First-principles data

When a Si dangling bond (backed by three Si, a centre of the Pb family) with added OH near the interface of SiO2/Si0.75Ge0.25(110) strained to Si (d_int = 1.0 Å (in Si0.75Ge0.25, from interface #1)) is calculated with HISS (remark: one site in one model; shallow levels aren't counted; a lower structure may be missing; its depth differs with its charge), the stable charge across the gap of Si0.75Ge0.25 is 0.00 e.